At the r2SCAN meta-GGA level, BaCa2WN4 (Pmn21) (remark: signs depend on the cell's orientation) shows a piezoelectric strain constant d15 of 5.2 pC/N, a piezoelectric strain constant d24 of 13.5 pC/N, a piezoelectric strain constant d31 of 16.0 pC/N, a piezoelectric strain constant d32 of -0.7 pC/N and a piezoelectric strain constant d33 of -17.9 pC/N. According to r²SCAN+U and HSE06, monoclinic barium nickel iron fluoride BaNiFeF7 (Cc) (remark: signs depend on the cell's orientation) has a piezoelectric strain constant d11 of -0.3 pC/N, a piezoelectric strain constant d12 of -1.5 pC/N, a piezoelectric strain constant d13 of 0.2 pC/N, a piezoelectric strain constant d15 of 1.9 pC/N, a piezoelectric strain constant d24 of -1.4 pC/N and a piezoelectric strain constant d26 of -1.2 pC/N. According to r²SCAN+rVV10 and r²SCAN, Se2S (C2) (remark: signs depend on the cell's orientation) has a piezoelectric strain constant d34 of 11.0 pC/N and a piezoelectric strain constant d36 of -6.1 pC/N. At the r²SCAN and HSE06 level, CuMnGaS3 (Cm) (remark: signs depend on the cell's orientation) shows a piezoelectric strain constant d31 of 1.1 pC/N, a piezoelectric strain constant d32 of -0.3 pC/N, a piezoelectric strain constant d33 of -1.6 pC/N and a piezoelectric strain constant d35 of -2.3 pC/N. According to r2SCAN meta-GGA, orthorhombic mercury phosphide HgP2 (Pna21) (remark: signs depend on the cell's orientation) has a piezoelectric strain constant d15 of 0.7 pC/N, a piezoelectric strain constant d24 of 1.3 pC/N, a piezoelectric strain constant d31 of -1.9 pC/N, a piezoelectric strain constant d32 of -2.5 pC/N and a piezoelectric strain constant d33 of 1.3 pC/N. At the r²SCAN and HSE06 level, Y3RuO7 (C2221) (remark: signs depend on the cell's orientation) shows a piezoelectric strain constant d14 of -2.0 pC/N, a piezoelectric strain constant d25 of 0.5 pC/N and a piezoelectric strain constant d36 of -0.7 pC/N. At the r²SCAN+U and HSE06 level, CrTa2O5N (Pmn21) (remark: signs depend on the cell's orientation) shows a piezoelectric strain constant d15 of -13.1 pC/N, a piezoelectric strain constant d24 of -5.1 pC/N, a piezoelectric strain constant d31 of -0.9 pC/N, a piezoelectric strain constant d32 of 0.2 pC/N and a piezoelectric strain constant d33 of -1.6 pC/N. According to r²SCAN+rVV10 and r²SCAN, orthorhombic ordered Hg0.5Cd0.5Te (Pmn21) (remark: signs depend on the cell's orientation) has a piezoelectric strain constant d15 of -6.5 pC/N, a piezoelectric strain constant d24 of -5.8 pC/N, a piezoelectric strain constant d31 of -2.3 pC/N, a piezoelectric strain constant d32 of -1.8 pC/N and a piezoelectric strain constant d33 of 2.8 pC/N. At the r2SCAN meta-GGA level, monoclinic Li2SeO4·H2O (P21) (remark: signs depend on the cell's orientation) shows a piezoelectric strain constant d14 of -3.0 pC/N, a piezoelectric strain constant d16 of 0.4 pC/N, a piezoelectric strain constant d21 of -1.5 pC/N, a piezoelectric strain constant d22 of -15.9 pC/N, a piezoelectric strain constant d23 of 2.6 pC/N and a piezoelectric strain constant d25 of -1.0 pC/N. According to r2SCAN meta-GGA, orthorhombic calcium cadmium phosphide Ca2CdP2 (Cmc21) (remark: signs depend on the cell's orientation) has a piezoelectric strain constant d15 of 1.6 pC/N, a piezoelectric strain constant d24 of -6.2 pC/N, a piezoelectric strain constant d31 of 0.2 pC/N, a piezoelectric strain constant d32 of -10.4 pC/N and a piezoelectric strain constant d33 of 15.6 pC/N. At the r2SCAN meta-GGA level, cubic TaFeRuAl intermetallic (F-43m) (remark: signs depend on the cell's orientation) shows a piezoelectric strain constant d14 of -3.3 pC/N. According to r2SCAN meta-GGA, KSmP2S6 (P21) (remark: signs depend on the cell's orientation) has a piezoelectric strain constant d34 of 5.8 pC/N and a piezoelectric strain constant d36 of 0.0 pC/N. According to r²SCAN+rVV10 and r²SCAN, monoclinic Ag2CdSiTe3Se (Cm) (remark: signs depend on the cell's orientation) has a piezoelectric strain constant d11 of 1.8 pC/N, a piezoelectric strain constant d12 of -1.0 pC/N, a piezoelectric strain constant d13 of -0.6 pC/N, a piezoelectric strain constant d15 of -7.6 pC/N, a piezoelectric strain constant d24 of 7.7 pC/N and a piezoelectric strain constant d26 of 2.2 pC/N. At the r2SCAN meta-GGA level, triclinic ZnGa2Se3S (P1) (remark: signs depend on the cell's orientation) shows a piezoelectric strain constant d31 of 0.0 pC/N, a piezoelectric strain constant d32 of 0.2 pC/N, a piezoelectric strain constant d33 of -0.3 pC/N, a piezoelectric strain constant d34 of 0.6 pC/N, a piezoelectric strain constant d35 of -0.2 pC/N and a piezoelectric strain constant d36 of -2.3 pC/N. According to r²SCAN+rVV10 and r²SCAN, In2Te5(I) (Cc) (remark: signs depend on the cell's orientation) has a piezoelectric strain constant d31 of -0.5 pC/N, a piezoelectric strain constant d32 of -0.5 pC/N, a piezoelectric strain constant d33 of 1.8 pC/N and a piezoelectric strain constant d35 of -9.2 pC/N. According to r2SCAN meta-GGA, monoclinic Ba3B6O11F2 (P21) (remark: signs depend on the cell's orientation) has a piezoelectric strain constant d34 of -2.7 pC/N and a piezoelectric strain constant d36 of 0.0 pC/N.